Computed values

We ran DD-r2SCAN on the point defect F_N in wurtzite GaN (#186) (spin state with total moment 0 μB for defect charge +2 and 1 μB for defect charge +1) (remark: one charge is never the lowest (negative U); such values missed their lab check) and found that its Franck–Condon energy E_FC in final charge state +2, from the ground-state geometry of initial charge state +1 is 1.32 eV.

When the point defect Ru_i in corundum (Al2O3) (spin state with total moment 1 μB for defect charge +1 and 2 μB for defect charge 0) is calculated with HSE06 (remark: the spin is unsure; such values missed their lab check), the Franck–Condon energy E_FC in final charge state +1, from the ground-state geometry of initial charge state 0 is 1.61 eV, the electron–phonon coupling strength (Huang–Rhys factor) in charge state +1, from the geometry of charge state 0 is 22, the ħω_eff, charge state q = +1, along the +1/0 configuration coordinate is 66 meV, the Franck–Condon energy E_FC in final charge state 0, from the ground-state geometry of initial charge state +1 is 1.65 eV, the electron–phonon coupling strength (Huang–Rhys factor) in charge state 0, from the geometry of charge state +1 is 24 and the ħω_eff, charge state q = 0, along the +1/0 configuration coordinate is 62 meV.

When the point defect Hg_Hf in baddeleyite-type HfO2 (spin state with total moment 1 μB for defect charge -1 and 0 μB for defect charge -2) is calculated with HISS (remark: such values missed their lab check), the Franck–Condon energy E_FC in final charge state -1, from the ground-state geometry of initial charge state -2 is 0.94 eV, the electron–phonon coupling strength (Huang–Rhys factor) in charge state -1, from the geometry of charge state -2 is 30, the ħω_eff, charge state q = -1, along the -1/-2 configuration coordinate is 25 meV, the Franck–Condon energy E_FC in final charge state -2, from the ground-state geometry of initial charge state -1 is 1.11 eV, the electron–phonon coupling strength (Huang–Rhys factor) in charge state -2, from the geometry of charge state -1 is 34 and the ħω_eff, charge state q = -2, along the -1/-2 configuration coordinate is 27 meV.

When the Cl_i-V_Si complex in diamond cubic Si (spin state with total moment 0 μB for defect charge +1 and 1 μB for defect charge 0) is calculated with HSE06 (remark: may be a broken-symmetry spin state; such values missed their lab check), the Franck–Condon energy E_FC in final charge state +1, from the ground-state geometry of initial charge state 0 is 0.17 eV, the electron–phonon coupling strength (Huang–Rhys factor) in charge state +1, from the geometry of charge state 0 is 9.4, the ħω_eff, charge state q = +1, along the +1/0 configuration coordinate is 18 meV, the Franck–Condon energy E_FC in final charge state 0, from the ground-state geometry of initial charge state +1 is 0.10 eV, the electron–phonon coupling strength (Huang–Rhys factor) in charge state 0, from the geometry of charge state +1 is 5.4 and the ħω_eff, charge state q = 0, along the +1/0 configuration coordinate is 18 meV.

When the point defect N_i in GaInO4Zn (#10) (ordered cation arrangement, net magnetization 1 μB (q = +2), 2 μB (q = +1), local-minimum rather than ground-state structure for q = +2) is calculated with DD-r2SCAN (remark: one charge is never the lowest (negative U); from an extrapolated curve; such values missed their lab check), the Franck–Condon energy E_FC in final charge state +2, from the ground-state geometry of initial charge state +1 is 1.61 eV and the electron–phonon coupling strength (Huang–Rhys factor) in charge state +2, from the geometry of charge state +1 is 53.

We ran HISS on the point defect Si_i in zinc-blende GeSi (#216) (chemically ordered alloy, total spin moment of 1 μ_B in the +1 charge state and 0 μ_B in the 0 charge state) (remark: one charge is never the lowest (negative U); such values missed their lab check) and found that its Franck–Condon energy E_FC in final charge state +1, from the ground-state geometry of initial charge state 0 is 0.32 eV and its Franck–Condon energy E_FC in final charge state 0, from the ground-state geometry of initial charge state +1 is 0.39 eV.

We ran HISS on a substitutional technetium impurity at the gallium site in β-gallium(III) oxide (Ga site with O coordination number 6 and average bond distance 2.00 Å, supercell moment 2 μB for charge +2, 3 μB for charge +1) (remark: such values missed their lab check) and found that its Franck–Condon energy E_FC in final charge state +2, from the ground-state geometry of initial charge state +1 is 1.03 eV, its electron–phonon coupling strength (Huang–Rhys factor) in charge state +2, from the geometry of charge state +1 is 21, its ħω_eff, charge state q = +2, along the +2/+1 configuration coordinate is 41 meV, its Franck–Condon energy E_FC in final charge state +1, from the ground-state geometry of initial charge state +2 is 1.13 eV, its electron–phonon coupling strength (Huang–Rhys factor) in charge state +1, from the geometry of charge state +2 is 23 and its ħω_eff, charge state q = +1, along the +2/+1 configuration coordinate is 43 meV.

We ran r2SCAN on the point defect Te_O in monoclinic O2Zr (3-fold Zr-coordinated O site, mean distance 2.09 Å, total magnetic moment 1 μB for q = +1 and 0 μB for q = 0) (remark: it has rearranged away from the named sites; one charge is never the lowest (negative U); such values missed their lab check) and found that its Franck–Condon energy E_FC in final charge state +1, from the ground-state geometry of initial charge state 0 is 0.88 eV, its electron–phonon coupling strength (Huang–Rhys factor) in charge state +1, from the geometry of charge state 0 is 30, its ħω_eff, charge state q = +1, along the +1/0 configuration coordinate is 23 meV, its Franck–Condon energy E_FC in final charge state 0, from the ground-state geometry of initial charge state +1 is 1.01 eV, its electron–phonon coupling strength (Huang–Rhys factor) in charge state 0, from the geometry of charge state +1 is 33 and its ħω_eff, charge state q = 0, along the +1/0 configuration coordinate is 25 meV.

When the point defect Be_Si in 4H-CSi (#186) (Si(h) site, total magnetization 2 μ_B (q = 0) and 1 μ_B (q = -1)) is calculated with HISS (remark: the spin is unsure; from an extrapolated curve; such values missed their lab check), the Franck–Condon energy E_FC in final charge state 0, from the ground-state geometry of initial charge state -1 is 0.53 eV and the electron–phonon coupling strength (Huang–Rhys factor) in charge state 0, from the geometry of charge state -1 is 9.3.

When the H_i-C_Si complex in β-N4Si3 (μ_tot(q = -2) = 1 μB, μ_tot(q = -3) = 0 μB, q = -3 in a metastable atomic configuration) is calculated with HSE06 (remark: it has rearranged away from the named sites; one charge is never the lowest (negative U); such values missed their lab check), the Franck–Condon energy E_FC in final charge state -2, from the ground-state geometry of initial charge state -3 is 1.83 eV, the electron–phonon coupling strength (Huang–Rhys factor) in charge state -2, from the geometry of charge state -3 is 34, the ħω_eff, charge state q = -2, along the -2/-3 configuration coordinate is 50 meV, the Franck–Condon energy E_FC in final charge state -3, from the ground-state geometry of initial charge state -2 is 1.85 eV, the electron–phonon coupling strength (Huang–Rhys factor) in charge state -3, from the geometry of charge state -2 is 23 and the ħω_eff, charge state q = -3, along the -2/-3 configuration coordinate is 77 meV.

We ran DD-r2SCAN on Al on Si's site in alpha-quartz SiO2 (P3221) (net spin 2 μB at charge +1 and 1 μB at charge 0) (remark: such values missed their lab check) and found that its Franck–Condon energy E_FC in final charge state +1, from the ground-state geometry of initial charge state 0 is 1.48 eV, its electron–phonon coupling strength (Huang–Rhys factor) in charge state +1, from the geometry of charge state 0 is 29, its ħω_eff, charge state q = +1, along the +1/0 configuration coordinate is 43 meV, its Franck–Condon energy E_FC in final charge state 0, from the ground-state geometry of initial charge state +1 is 1.78 eV, its electron–phonon coupling strength (Huang–Rhys factor) in charge state 0, from the geometry of charge state +1 is 29 and its ħω_eff, charge state q = 0, along the +1/0 configuration coordinate is 54 meV.

When Si on N's site in wurtzite AlN (P63mc) (net spin 3 μB at charge +2 and 2 μB at charge +1) is calculated with DD-r2SCAN (remark: the spin is unsure; such values missed their lab check), the Franck–Condon energy E_FC in final charge state +2, from the ground-state geometry of initial charge state +1 is 0.75 eV, the electron–phonon coupling strength (Huang–Rhys factor) in charge state +2, from the geometry of charge state +1 is 14, the ħω_eff, charge state q = +2, along the +2/+1 configuration coordinate is 46 meV, the Franck–Condon energy E_FC in final charge state +1, from the ground-state geometry of initial charge state +2 is 0.79 eV, the electron–phonon coupling strength (Huang–Rhys factor) in charge state +1, from the geometry of charge state +2 is 14 and the ħω_eff, charge state q = +1, along the +2/+1 configuration coordinate is 46 meV.